Calculated properties

[r2SCAN+rVV10] monoclinic P21/c ZrO2 doped with 6.25% Si on the cation sites, coherent with the (001) plane of the polar phase at +1% biaxial strain, in its own most stable orientation, one SQS supercell (Zr30Si2O64): effective coordination number of Si = 4.0, mean bond length of Si = 1.666 Å, effective coordination number of Zr = 6.5, mean bond length of Zr = 2.130 Å, effective coordination number of O = 3.1, mean bond length of O = 2.074 Å